When the reaction RhF6* → RhF5* + F* on Rh(111) precovered with 5.0 C2H5 per nm² (1.01 nm² cell) is calculated with harmonic transition-state theory on RPBE//rev-vdW-DF2 (remark: any barrier to entering the layer is left out; may be too fast, as any rise to the separated fragments isn't counted), the log₁₀ of the reaction probability per gas-surface collision at 300 °C, without blocking by the layer is 0.0.